Computed values

Task: estimate the LAK on r²SCAN geometries result for an O atom (bonded to 3 In and 1 Ga; 2.47 Å from the defect) at an O vacancy with one H 2.6 Å away (charge -1; as H on metal; the missing O was bonded to 2 In and 1 Ga; the metals nearest to the vacant site are In at 1.4 Å, In at 1.9 Å, Ga at 2.2 Å, In at 3.4 Å and In at 3.4 Å) in amorphous In-Ga oxide (In:Ga = 2:1) (remark: such values missed their lab check; a learned potential made the glass; metals trap two of the electrons, and in HSE06 such forms are almost never as stable as charge +1; the sign means little, as η is near 1).
Answer: ¹⁷O quadrupolar coupling constant C_Q 1.49 MHz

Task: estimate the r2SCAN result for an O atom (bonded to 3 Ga; to 2 Ga without the defect; 2.47 Å from the defect) at interstitial H (charge -1; as H on metal; nearest metals Ga at 1.7 Å, Ga at 1.8 Å, Ga at 2.6 Å, Ga at 2.9 Å and Ga at 3.2 Å) in a-Ga$_2$O$_3$ (remark: such values missed their lab check; a learned potential made the glass; usually not the lowest form at this charge; the sign means little, as η is near 1).
Answer: ¹⁷O quadrupolar coupling constant C_Q -4.88 MHz and EFG asymmetry parameter η 0.96

Task: estimate the r²SCAN with semicore states result for an O atom (bonded to 3 Ga at 1.85 to 2.06 Å) (the lower in coupling of 2 such) in amorphous Ga-Zn-O with Ga:Zn = 5:1 (defect-free, quenched sample 6) (remark: such values missed their lab check; a learned potential made the glass).
Answer: ¹⁷O quadrupolar coupling constant C_Q 4.53 MHz

Q: What does HSE06 on r²SCAN geometries give for an O atom (bonded to 1 In, 1 Ga and 1 Zn; 3.70 Å from the defect) at interstitial H (charge -1; as a hydroxyl; nearest metals Ga at 2.3 Å, Zn at 2.5 Å, Zn at 2.8 Å, Ga at 2.9 Å and In at 2.9 Å) in amorphous indium gallium zinc oxide with an atomic ratio of In:Ga:Zn = 2:3:1 (remark: such values missed their lab check; a learned potential made the glass; it may ionize in a larger cell; metals trap two of the electrons, and in HSE06 such forms are almost never as stable as charge +1)?
A: The ¹⁷O quadrupolar coupling constant C_Q is 4.64 MHz.

Q: What does r2SCAN give for an O atom (bonded to 3 In and 1 Ga; 2.84 Å from the defect) at an O vacancy holding two H (charge +2; as one H on metal and a hydroxyl; the missing O was bonded to 3 In and 1 Ga; nearest metals In at 2.1 Å, In at 2.2 Å, Ga at 2.4 Å, In at 2.4 Å and Ga at 3.7 Å) in amorphous indium gallium zinc oxide with an atomic ratio of In:Ga:Zn = 3:2:1 (remark: such values missed their lab check; a learned potential made the glass)?
A: The ¹⁷O quadrupolar coupling constant C_Q is -1.56 MHz and the EFG asymmetry parameter η is 0.54.

Q: What does r2SCAN give for an O atom (bonded to 2 In and 1 Ga; 3.47 Å from the defect) at an O vacancy holding one H (charge -1; as H on metal; the missing O was bonded to 1 In and 2 Ga; nearest metals Ga at 1.7 Å, In at 2.0 Å, Ga at 3.0 Å, Ga at 3.5 Å and Ga at 3.5 Å) in amorphous In-Ga-O with In:Ga = 1:1 (remark: such values missed their lab check; a learned potential made the glass; it may ionize in a larger cell; metals trap two of the electrons, and in HSE06 such forms are almost never as stable as charge +1; includes a lasting rearrangement of the glass)?
A: The ¹⁷O quadrupolar coupling constant C_Q is 6.36 MHz and the EFG asymmetry parameter η is 0.42.

Task: estimate the LAK on r²SCAN geometries result for an O atom (bonded to 2 Ga; 1.65 Å from the defect) at interstitial H (charge +1; as a hydroxyl; nearest metals Ga at 2.4 Å, In at 2.8 Å, Ga at 2.8 Å, In at 3.0 Å and Ga at 3.1 Å) in amorphous In-Ga-O with In:Ga = 1:2 (remark: such values missed their lab check; a learned potential made the glass).
Answer: ¹⁷O quadrupolar coupling constant C_Q 4.74 MHz

Q: What does LAK on r²SCAN geometries give for an O atom (bonded to 2 Ga and 1 Zn at 1.83 to 1.94 Å) in amorphous In-Ga-Zn oxide (In:Ga:Zn = 1:2:1) (defect-free, quenched sample 8) (remark: such values missed their lab check; a learned potential made the glass)?
A: The ¹⁷O quadrupolar coupling constant C_Q is 4.82 MHz.

Task: estimate the LAK on r²SCAN geometries result for an O atom (bonded to 1 Ga and 2 Zn; 3.56 Å from the defect) at an O vacancy (charge +2; the missing O was bonded to 2 Ga and 1 Zn; nearest metals Ga at 2.3 Å, Zn at 2.3 Å, Ga at 2.4 Å, Ga at 3.1 Å and Ga at 3.4 Å) in amorphous Ga-Zn-O with Ga:Zn = 2:1 (remark: such values missed their lab check; a learned potential made the glass).
Answer: ¹⁷O quadrupolar coupling constant C_Q 4.58 MHz

Q: What does LAK on r²SCAN geometries give for an O atom (bonded to 1 Ga and 2 Zn; 3.15 Å from the defect) at an O vacancy holding one H (charge -1; as H on metal; the missing O was bonded to 1 In and 2 Zn; nearest metals Zn at 1.6 Å, Zn at 1.8 Å, In at 1.8 Å, In at 2.8 Å and Zn at 2.8 Å) in amorphous indium gallium zinc oxide with an atomic ratio of In:Ga:Zn = 1:1:4 (remark: such values missed their lab check; a learned potential made the glass; metals trap two of the electrons, and in HSE06 such forms are almost never as stable as charge +1)?
A: The ¹⁷O quadrupolar coupling constant C_Q is 3.76 MHz.

Task: estimate the r2SCAN result for an O atom (bonded to 2 In and 2 Zn; 2.61 Å from the defect) at an O vacancy holding one H (charge +1; as H on metal; the missing O was bonded to 4 In; nearest metals In at 2.1 Å, In at 2.2 Å, In at 2.4 Å, In at 2.7 Å and Zn at 3.0 Å) in amorphous In-Ga-Zn oxide (In:Ga:Zn = 2:1:3) (remark: such values missed their lab check; a learned potential made the glass).
Answer: ¹⁷O quadrupolar coupling constant C_Q 2.58 MHz and EFG asymmetry parameter η 0.77

Task: estimate the r²SCAN with semicore states result for an O atom (bonded to 1 In, 1 Ga and 1 Zn at 1.83 to 2.06 Å) in amorphous indium gallium zinc oxide with an atomic ratio of In:Ga:Zn = 1:4:1 (defect-free, quenched sample 3) (remark: such values missed their lab check; a learned potential made the glass).
Answer: ¹⁷O quadrupolar coupling constant C_Q 5.40 MHz